| Formula | Symmetry | Method | E_form [eV/atom] |
|---|---|---|---|
| BaAgSi | P63/mmc, hexagonal | r2SCAN meta-GGA | -0.33 |
| Cs2InP | Amm2, orthorhombic | PBEsol+D3(BJ) | -0.29 |
| Ba2P | Fm-3m, cubic | DFT (PBEsol) | -0.87 |
| Rb2Ca2SbBi | P4mm, tetragonal | rev-vdW-DF2 | -0.79 |